When a surface Co atom (bonded to 9 Co, and to Ti of the adsorbate; level with the adsorbate-free surface's top heavy atom; one of 2 alike) beside the adsorbed product of the step Ti(NMe2)4 → Ti(NMe2)3* + NMe2* on pristine Co(0001) (areal coverage of 1.19 per square nanometer) is calculated with r2SCAN+rVV10 (remark: the product may have lower forms), the min. Co-Co bond distance is 2.41 angstrom, the length of the longest cobalt–cobalt bond is 2.54 angstrom and the surface–adsorbate Co–Ti bond length is 2.51 angstrom.